DFT results

When gaseous SrF2 (name: strontium difluoride) is calculated with ωB97M-V//ωB97X-D3(BJ), the weight of F-centered 2p orbitals in the vertical-ionization hole orbital is 95 % and the √⟨r²⟩ of the orbital emptied upon vertical ionization is 2.1 Å.
When the reaction Ta(CH3C(CH2)CH3)(CH3)3Cl* → Ta(CH3)3Cl* + CH3C(CH2)CH3* on Al-terminated Al3Ta(110) is calculated with harmonic transition-state theory on r2SCAN+rVV10//rev-vdW-DF2 (remark: the same calculation in rev-vdW-DF2 missed its lab check on barriers), the decadic logarithm of the forward rate coefficient in s⁻¹ at 200 °C is 9.5, the decadic logarithm of the forward rate coefficient in s⁻¹ at 300 °C is 10.2, the decadic logarithm of the forward rate coefficient in s⁻¹ at 400 °C is 10.7 and the log10(k_rev/s⁻¹) at 300 °C, per site at unit coverages is -2.5.
When Si-N bond breaking by H2O (aqueous, Si3N4 cluster model SiF3-N(SiH3)2) (3 additional explicit water molecules, pure water, associative mechanism) is calculated with B3LYP-D4/C-PCM (remark: this method missed its lab check; ωB97M-V's Si-N barriers are far below those from measured etch rates), the free-energy increase ΔG at 25 °C between the two states identified by ωB97M-V as setting the barrier is 30.7 kJ/mol.
We ran HSE06-D3//r2SCAN+rVV10 on NH3 adsorbed on Si0.5Ge0.5(100) with OH on the Si and H on the Ge of each dimer, on alternate sides of the row (not dissociated, surface concentration 0.82E14 cm-2) (remark: not checked against measurements; one random arrangement of the alloy) and found that its adsorbate binding energy Eb (more negative = stronger binding) is -0.70 eV.
When MoF6 + (CH3)3CNH2 → Mo((CH3)3CNH)F5 + HF (protonolysis, gas phase) is calculated with ωB97M-V//ωB97X-D3(BJ) (remark: this method missed its lab check on activation energies), the enthalpy of activation at 298 K (singlet pathway, from separated reactants) is 59.6 kJ/mol.
We ran r²SCAN on the Al vacancy on Al-terminated D023 Al3Zr(110) (ideal cut, lowest-energy termination) (remark: not checked against measurements) and found that its effective energy of formation at 300 °C with respect to the bulk stoichiometric crystal is 0.69 eV.
When the silicon nitride wet-etch step in which water, aided by H3PO4, cleaves the Si-N bond of the model cluster Si(NH2)(OH)2-NHSiH3 in aqueous solution (3 additional explicit H₂O, etchant at 1 mol L⁻¹, associative reaction path) is calculated with ωB97M-V/C-PCM//B3LYP-D4 (remark: this method missed its lab check; the change with temperature is unreliable; probably overstates the barrier, as another protonated group would leave first; ωB97M-V's Si-N barriers are far below those from measured etch rates), the log10 of the per-bond transition state theory rate in s⁻¹ at 80 °C in 1 M etchant is 7.5 and the log10 of the per-bond transition state theory rate in s⁻¹ at 160 °C in 1 M etchant is 7.6.
When a 2-atom W cluster on Mo(110) (lowest form found, unreacted with the surface) is calculated with r2SCAN+rVV10 (remark: this method missed its lab check), the energy gain per atom on clustering of isolated adatoms (positive if clustering is favourable) is 0.25 eV, the energy to remove one atom from the cluster as an isolated adatom is 0.50 eV, the energy per metal atom referenced to the bulk phase of the metal is 1.61 eV and the mean adsorption energy per atom relative to free atoms (positive = exothermic) is 6.75 eV.